At the r2SCAN meta-GGA level, MgSi2Y [I4_1/amd, No. 141] shows a nearest neighbours (Si–Si) of 2.28 Å, a nearest neighbours (Mg–Si) of 2.72 Å and a nearest neighbours (Y–Si) of 3.04 Å.
At the r2SCAN meta-GGA level, Sc6N5 [C2/m] shows an interband ε2 (3 eV) of 4.6 and an interband ε2 (5 eV) of 5.1.
At the r2SCAN+U level, Ac3O7Pu [Cmcm, No. 63] shows an energy above hull of 0.0 meV/atom and a density of 8.94 g/cm³.
At the r2SCAN+U level, CoGd2MgO6 [R-3, No. 148] shows an electron mass (in the ab plane) of 11 m_e.
At the r2SCAN meta-GGA level, As8Hf3Sc5 [R-3m, No. 166] shows a bulk modulus of 106 GPa.
According to r2SCAN shifted to the HSE06 gap, Li2SmErSe4 [P2/m] has a refractive index at 589 nm (perpendicular to the bc plane) of 2.56, a refractive index at 589 nm (along b) of 2.72 and a refractive index at 589 nm (along c) of 2.72.
At the r2SCAN+rVV10 level, Ba2Sb3 [P2_1/c, No. 14] shows a gap slope with pressure of -29.2 meV/GPa, a calculated gap slope with log volume of 0.94 eV, a calculated least direct gap slope with log volume of 0.83 eV and a hydrostatic bulk modulus of 32.3 GPa.
According to r2SCAN meta-GGA, HfNi10Zr [Pmmm, No. 47] has a magnetisation of 0.24 T and a spin polarisation at Fermi level of -50 %.
According to HSE06 hybrid DFT, C14H15N5O [P-1] has a calculated least direct gap of 2.20 eV and a calculated band gap with spin-orbit coupling of 2.17 eV.
At the HSE06 hybrid DFT level, Mo6SrTe8 [R-3, No. 148] shows a calculated band gap of 0.00 eV.
At the r2SCAN+rVV10 level, CdBeBr4 [P-42c] shows a field gradient Vzz (Br) of -23.5 ×10²¹ V/m², a field gradient's asymmetry (Br) of 0.82, a quadrupole coupling size (Br) of 175 MHz and a highest NQR line (Br) of 96.8 MHz.
According to r2SCAN shifted to the HSE06 gap, B4O7Tl2 [P-1, No. 2] has an onset of direct absorption at 1 per μm of 4.39 eV, a calculated onset above band gap of 0.19 eV, an onset of direct absorption at 10 per μm of 4.62 eV, a direct absorption at 589 nm of 0.00 per μm and an efficiency of an ideal solar cell 0.5 μm thick by direct absorption of 0.0 %.
At the r2SCAN meta-GGA level, KO9Si3Ta [P-6c2, No. 188] shows a quadrupole coupling size (Ta) of 402 MHz, a highest NQR line (Ta) of 86.2 MHz, a field gradient Vzz (Si) of 2.06 ×10²¹ V/m² and a field gradient's asymmetry (Si) of 0.22.
At the r2SCAN meta-GGA level, Ir4La3Zn4 [Immm, No. 71] shows a states at Fermi level with spin-orbit coupling of 0.42 per eV per atom and a cohesive energy with spin-orbit coupling of 4.47 eV/atom.
At the r2SCAN meta-GGA level, BaCa2Sn [Cmcm, No. 63] shows a quadrupole coupling size (Ca) of 0.507 MHz, a highest NQR line (Ca) of 0.105 MHz, a field gradient Vzz (Sn) of -5.61 ×10²¹ V/m² and a field gradient's asymmetry (Sn) of 0.22.
At the r2SCAN meta-GGA level, PdCuAuGa [Pmmm] shows an interband ε2 (3 eV) of 9.4 and an interband ε2 (5 eV) of 7.1.